Computed values

Rb4CdCl6 (space group R-3c) / r²SCAN+rVV10 / magnetization M 0.00 μB/atom